DFT results

At the PBEsol level, the (001) surface of CrSbSe (space group P213) (12.6 Å film) shows a net spin moment of 1.00 μ_B/atom. According to PBEsol, tetragonal As2Co2Zr (space group No. 129) has a net spin moment of 0.12 μ_B/atom. According to r2SCAN, tetragonal In10La2MnRe (space group No. 139) has a net spin moment of 0.22 μ_B/atom. At the r2SCAN level, tetragonal Co5Si (101) (space group No. 123) (d_slab = 7.4 Å) shows a net spin moment of 1.38 μ_B/atom. At the HISS level, a (001) film of RbTiSe2 (about 8 Å thick (on the ordered crystal's own axes), with Te for the outermost Se) shows a net spin moment of 0.25 μ_B/atom. At the PBEsol level, orthorhombic Nb2O8TaV (010) (space group No. 44) (d_slab = 10.2 Å) (remark: not the ground state) shows a net spin moment of 0.21 μ_B/atom. At the MS0 level, tetragonal Co4CuNi6Ru (space group No. 139) shows a net spin moment of 1.09 μ_B/atom. At the PBEsol level, monoclinic Co3In3Ni4 (space group No. 10) shows a net spin moment of 0.56 μ_B/atom. According to OFR2, cubic Co8LiSi4Ti3 (space group No. 221) has a net spin moment of 0.31 μ_B/atom. At the PBEsol level, tetragonal CoP2U (100) (space group No. 129) (d_slab = 3.7 Å) shows a net spin moment of 0.45 μ_B/atom. According to PBEsol, the (11-20) surface of TlMnVCl6 (space group P312) (6.3 Å film) has a net spin moment of 0.78 μ_B/atom. At the BEEF-vdW level, tetragonal CoFe2Ga8Ru5 (space group No. 139) shows a net spin moment of 0.26 μ_B/atom.